r2SCAN run on Sn4Ta4C5Ge3 (space group P3m1) finished: density of states within about 0.4 eV of the Fermi energy = 0.511 states/eV per atom
CHGNet 0.3.0 (machine-learned potential) run on Mg3Cd (space group Pm-3m), +2.4% uniaxial strain along [001] finished: lowest zone-center optical phonon frequency (negative if imaginary) = 56.67 1/cm
PET-OMat-S (machine-learned potential) run on BaCaRe2H18 (space group P-3m1), +3.6% uniaxial strain along [0001] finished: energy difference ΔE with respect to the unstrained lattice = 2.355 meV/atom, uniaxial stress (+ tensile, − compressive) = 2.313 GPa
PBE run on chromium phosphide (CrP) (space group I4/mmm) finished: net magnetic moment μ = 0.00 μB per atom